Computed values

compound	space group	system	theory	electron affinity [eV]
YFeF6	Fm-3m	(001) surface, film thickness 8.2 Å	r²SCAN	6.0
CaOCl	-	neutral O vacancy defect in a sheet, supercell size: 24 atoms	r2SCAN+D3(BJ)-ATM	3.8